First-principles data

crystal	system	method	remark	result
single Ti atom on free-standing graphene with a six-atom vacancy (one ring removed) whose 6 edge atoms are substituted by O	where it lands, in a periodic sheet of 66 atoms	r²SCAN+rVV10	-	work function (on the atom's side) 3.24 eV
wurtzite AlN doped with 27.1% Sc on the cation sites	(0001) film at 0% biaxial strain, one quasi-random Al35Sc13N48 cell, uniform polarization reversal through the layered hexagonal structure	r2SCAN	-	spontaneous polarization (half the charge switched along c) 116.5 μC/cm²
Ru(0001) (clean surface)	reaction Ru(C6H6)(chd) → C12H13Ru* + H* (by C-H scission; Ru(C6H6)(chd) = (benzene)(1,3-cyclohexadiene)ruthenium), 1.01 nm² cell	optB88-vdW//r²SCAN+rVV10	r2SCAN+rVV10 missed its lab check on barriers; crowded by its periodic images; the adsorbed molecule has a nearly broken bond	activation barrier (from the adsorbed state) 0.77 eV
α-quartz SiO2(10-10) with 7.6 vicinal silanols per nm²	C atom (in C3H9Si; bonded to 3 H and Si; one of 3 alike) of the adsorbed product of the step O-H* + SiMe3(NMe2) → O-SiMe3* + HNMe2, coverage 0.76 per nm²	r²SCAN ΔSCF on r²SCAN+rVV10 geometries	its lab check passed, but had no case like this; the product may have lower forms	core-level C 1s binding energy (from the vacuum level of the adsorbate-free surface, calibrated to one measured line) 289.51 eV
amorphous InGaZnO_x (In/Ga/Zn molar ratio 1/3/2)	O atom (bonded to 1 In, 1 Ga and 3 Zn; 3.83 Å from the defect) at interstitial H (charge -1; as a hydroxyl; nearest metals Zn at 2.6 Å, Ga at 2.6 Å, Ga at 2.7 Å, In at 3.3 Å and In at 3.3 Å)	HSE06 on r²SCAN geometries	such values missed their lab check; a learned potential made the glass; metals trap two of the electrons, and in HSE06 such forms are almost never as stable as charge +1	quadrupole coupling C_Q of ¹⁷O 2.02 MHz
SiO2 on Si0.75Ge0.25(110) pseudomorphic to Si	Si dangling bond (backed by three Si, a centre of the Pb family) near the interface, 0.9 Å into the Si0.75Ge0.25 from interface 1, total charge +1, reaction: Si-H + H on an anion → bare Si + H2	r2SCAN	one path at one site in one model; the same calculation in HSE06 missed its lab check	energy of the initial state relative to the neutral dangling bond alone, H2 in the gas and a hole at the valence edge of Si0.75Ge0.25 0.14 eV; energy of the transition state relative to the neutral dangling bond alone, H2 in the gas and a hole at the valence edge of Si0.75Ge0.25 0.79 eV; energy of the final state relative to the neutral dangling bond alone, H2 in the gas and a hole at the valence edge of Si0.75Ge0.25 0.38 eV
gas-phase dissociative electron attachment e⁻ + SiCpH3 → SiH3⁻ + Cp	-	B2GP-PLYP-D3(BJ)//ωB97X-D3(BJ)	not checked against measurements	thermochemical threshold energy at 0 K 1.75 eV
H_i in a-InGaZnO4 (quench rate 270 K/ps)	charge -1, with H bonded to Zn at 1.71 Å, In at 1.80 Å, and 2.66 Å from the nearest O	r2SCAN	a learned potential made the glass; this method's wavenumbers just missed their lab check	highest harmonic wavenumber of H 1787 cm-1; Bader charge of H -0.42 e
amorphous gallium zinc oxide (2:1 Ga:Zn) with one O replaced by N	at an O site originally bonded to Ga at 1.84 Å, Ga at 1.86 Å, Ga at 1.87 Å, Fermi level at the conduction band minimum, against ½N2 and ½O2	HSE06	a learned potential made the glass; not checked against measurements, and a related check on crystals missed; a single hole may be bound too weakly; one site in one model	formation energy (charge 0) 4.61 eV
aniline adsorbed on bare Ge(100), with buckled dimers (p(2×2))	coverage 0.78 per nm², intact	r²SCAN+rVV10	-	shortest bond from adsorbate N to surface Ge 2.16 Å; largest change in C-N bond length on adsorption 0.046 Å; largest change in N-H bond length on adsorption 0.012 Å; largest change in C-C bond length on adsorption -0.010 Å
monoclinic Ga2O3	Cu at the Ga position, on the 4i site with 6 O neighbours at a mean 2.00 Å, with the pure elements as reservoirs	rev-vdW-DF2 with HSE06 band edges	not checked against measurements	formation energy with Fermi level in mid gap 4.12 eV; most stable charge with Fermi level in mid gap 0.00 e
gaseous SiCl2(OSiH3)	name: dichloro(siloxo)silicon	CCSD(T)//ωB97X-D3(BJ)	not checked against measurements	vertical ionization energy 8.83 eV; adiabatic ionization energy 7.25 eV; vertical electron affinity 1.58 eV; adiabatic electron affinity 2.67 eV; anion vertical detachment energy 3.72 eV
O grain-boundary diffusion in fcc Cu along the Σ5 (310)[001] symmetric tilt boundary	-	RPBE	the same calculation in r2SCAN missed its lab check	energy of the substitutional O above the most stable state of O there 0.12 eV; energy of the interstitial O above the most stable state of O there 0.00 eV
Pbcn ZrO2 (111) slab in vacuum (5 cation layers)	indexed on a 5.0 × 5.6 × 5.2 Å cell, with 4 H2O taken up on each face per 48 Å² cell	one-shot HSE06 on r²SCAN+rVV10 orbitals and geometries	not checked against measurements; the Pbcn crystal isn't quite a minimum; some molecules are loosely bound and turn easily; sensitive to the arrangement of H	change in ionisation energy from the bare film (from the bulk band edge, mean of both faces) -0.34 eV
amorphous In-Zn-O with In:Zn = 1:1	Zn atom (bonded to 4 O; 3.50 Å from the defect) at interstitial H (charge -1; as a hydroxyl; nearest metals Zn at 2.7 Å, In at 2.7 Å, In at 2.8 Å, Zn at 2.8 Å and In at 3.0 Å)	r2SCAN	such values missed their lab check; a learned potential made the glass; it may ionize in a larger cell; metals trap two of the electrons, and in HSE06 such forms are almost never as stable as charge +1; includes a lasting rearrangement of the glass; the sign means little, as η is near 1	quadrupole coupling C_Q of ⁶⁷Zn 21.8 MHz; field-gradient asymmetry η 0.96
a free-standing (011) film of 8 cation layers cut from polar orthorhombic (Pca21) Hf0.5Zr0.5O2	polar axis c, Hf and Zr in alternate planes, with 1 × (3 O replaced by 2 N) on each face per 37 Å² cell	r²SCAN+rVV10	not checked against measurements; includes the effect of the field from its faces' net charge; rough, as the bare film leaves this phase	energy change from the bare film (per 3 O replaced by 2 N, taking up NH3 and giving off H2O, negative if favorable) 5.065 eV
zinc-blende InP	Bi at the In position, neutral	PBEsol (partly with r²SCAN force constants) + T-matrix and Boltzmann transport	the same calculation in r2SCAN missed its lab check; from a small supercell, whose images affect the defect strongly	lattice thermal conductivity at 300 K (1e17 defects/cm³) 50.3 W/(m K); lattice thermal conductivity at 300 K (1e18 defects/cm³) 45.3 W/(m K); lattice thermal conductivity at 300 K (1e19 defects/cm³) 31.6 W/(m K); lattice thermal conductivity at 300 K (1e20 defects/cm³) 16.8 W/(m K); lattice thermal conductivity at 300 K (1e21 defects/cm³) 6.55 W/(m K)
w-AlN	antisite N on the Al sublattice, charge -3, spin 1/2, about C1 symmetry, nucleus: Al with 5 N at 1.83 to 2.17 Å, 1.97 Å from the atom with the most spin	DD-PBE0 on HSE06 geometries	the isotropic part lacks core polarization	isotropic ²⁷Al hyperfine coupling a -13.4 MHz; axial ²⁷Al hyperfine coupling b (A∥ = a + 2b) 0.49 MHz
the gas-phase protolysis GeH4 + HI → GeH3I + H2	-	PBE0-D3(BJ)//ωB97X-D3(BJ)	the same calculation in ωB97M-V missed its lab check on activation energies	activation enthalpy at 298 K (from separated reactants, singlet path) 146.5 kJ/mol
alpha-Al2O3	Al vacancy, charge 0, spin 3/2, about C3 symmetry, nucleus: Al with 6 O at 1.76 to 2.08 Å, 1.94 Å from the atom with the most spin, mean of 3 alike	DD-PBE0 on HSE06 geometries	the ground state is unsure	quadrupole coupling eQVzz/h of ²⁷Al -5.98 MHz; net spin on the atom (in its Voronoi cell) -0.007 electrons
aqueous Si(OH)F2-OSi(OH)3 + HF + H3O⁺ reaction (Si–O cleavage, SiO2 cluster model)	3 further explicit waters, etchant at 1 mol/L, its parts already together, an alternative to the lowest path found, associative path	r²SCAN-D4/SMD//B3LYP-D4	this method missed its lab check	Gibbs energy barrier at 25 °C (largest rise from the reactants or any minimum reached first) 41.0 kJ/mol
bare W(110)	reaction MoCl5 → MoCl4* + Cl* at a full inhibitor layer of trimethylamine (bound by NMe3 → C3H8N* + ½ H2; 3.4 per nm²), less one molecule per cell,, 1.48 nm² cell, gas at 10 Pa	transition-state theory on rev-vdW-DF2//r²SCAN+rVV10	not checked against measurements; an unconfirmed saddle; other bonds change too; with estimated vibrations	log10 of the reverse rate constant in s⁻¹ (400 °C) 3.9
clean (-111) face of HfO2 in the monoclinic phase	surface Hf atom (bonded to 6 O, and to Cl of the adsorbate; 1.3 Å below the adsorbate-free surface's top heavy atom; one of 2 alike) beside reacted Cl2 (split into Cl (on O) and Cl (on Hf)), coverage 0.76 per nm²	r²SCAN ΔSCF on r²SCAN+rVV10 geometries	its lab check passed, but had no case like this; other products may be lower; less sure for a transition metal in a compound	core-level Hf 4f7/2 binding-energy shift (relative to the substrate's own line) 0.15 eV; initial-state part of the Hf 4f7/2 shift (relative to the substrate's own line) 0.11 eV; final-state (screening) part of the Hf 4f7/2 shift (relative to the substrate's own line) 0.04 eV
hydroxylated h-La2O3(0001) with 10.0 OH nm⁻²	reaction OH* + aniline → NHPh* + H2O, 1.20 nm² cell	r²SCAN+rVV10	the slab has a lower form; the surface has many forms, and lower ones may exist	Bader charge of the reacting O atom at the transition state -1.32 e; Bader charge of the reacting N atom at the transition state -1.29 e; Bader charge of the reacting H atom at the transition state 0.61 e